## CaFeNiSi₂ (I-4m2)
DFT (LDA) results
remark: doubtful: it includes the strain energy of another functional's geometry
E_form: -0.68 eV per atom

## TiRhAs (P-62m)
OFR2 results
remark: doubtful: it includes the strain energy of another functional's geometry
E_form: -0.86 eV per atom

## CsKSr2STe2 (Cm)
DFT-PBEsol results
E_form: -1.38 eV per atom

## Fe₂Pt₄Pd₃ (C2/m)
SevenNet-0 (machine-learned potential) results
E_form: -0.12 eV per atom

## LaScP₂ (R-3m)
WC results
remark: doubtful: it includes the strain energy of another functional's geometry
E_form: -1.52 eV per atom

## Tl₂Cu₂HfS₄ (C2/m)
N12 results
remark: doubtful: it includes the strain energy of another functional's geometry
E_form: -0.70 eV per atom

## YGaSc4Al4N10 (C2)
DFT-r2SCAN results
E_form: -1.58 eV per atom

## Ba₂La₂CoTe₂O₁₂ (R-3)
DFT-HSE06 results
E_form: -2.31 eV per atom

## RbAg₂Cl₃ (Immm)
DFT (LDA) results
remark: doubtful: it includes the strain energy of another functional's geometry
E_form: -1.00 eV per atom

## RhAgTe4 (P2/m)
optB86b-vdW results
remark: doubtful: it includes the strain energy of another functional's geometry
E_form: -0.19 eV per atom

## HfVS₂Se₂ (Cm)
rVV10 results
E_form: -1.10 eV per atom

## ordered Zr₀.₅Ti₀.₅O₂ (Pmma)
MACE-MPA-0 (machine-learned potential) results
E_form: -3.27 eV per atom
observed: ZrTiO4 (Pbcn): formation enthalpy = -2024.1 kJ/mol (298 K)

## La₂NiAgZn (P2₁/m)
WC results
remark: doubtful: it includes the strain energy of another functional's geometry
E_form: -0.26 eV per atom

## TaCo₆Ge₆ (P6/mmm)
DFT-PBEsol results
E_form: -0.30 eV per atom

## La₄Cu₂O (I4/mmm)
DFT-r2SCAN results
E_form: -0.93 eV per atom

## Pb2Sn2S2TeSe (C2/m)
r2SCAN+rVV10 results
remark: doubtful: it includes the strain energy of another functional's geometry
E_form: -0.52 eV per atom